Calculated properties

nitrogen substituted on the oxygen site at the 180° domain wall on (010) in ferroelectric Pca2_1 Hf0.5Zr0.5O2, Pbca-like wall with tetragonal mode reversed and polar layers in registry, layered cation order along c, q = -1, defect at (0.25, 0.25, 0.25) in the nonpolar parent cell, 4-fold coordinated O site, one defect per 53 Å² of wall, wall motion with O passing through the cation plane by r2SCAN+rVV10 (remark: not checked against measurements; uncorrected for its images' field, which can attract the wall) => barrier for the wall to step through the defect (easier direction) 0.758 eV, barrier for the wall to step through the defect (harder direction) 0.765 eV, highest overall climb for the wall to pass the defect (easier direction) 0.836 eV, highest overall climb for the wall to pass the defect (harder direction) 0.844 eV
Lu_Ga at the 180° domain wall parallel to (21-30) in hexagonal wurtzite GaN, stepped IDB* (a kink each 2½ cells), propagating through movement of those kinks, net defect charge 0, one defect in each 87 Å² of wall by r2SCAN on r2SCAN+rVV10 geometries (remark: not checked against measurements) => barrier for the wall to step through the defect (easier direction) 0.894 eV, barrier for the wall to step through the defect (harder direction) 0.905 eV, highest overall climb for the wall to pass the defect (easier direction) 1.226 eV, highest overall climb for the wall to pass the defect (harder direction) 1.290 eV, barrier for the same area of wall without the defect 1.135 eV